When GaAlN2 [P3m1, #156] is calculated with HSE06 hybrid DFT, the computed smallest direct band-gap energy Eg,dir is 4.25 eV.